DFT results

Task: estimate the HSE06 hybrid DFT result for BaCaSe2 in P4/mmm (remark: doubtful: it includes the strain energy of another functional's geometry).
Answer: mixing energy relative to BaSe and CaSe in the Fm-3m structure 109.6 meV atom⁻¹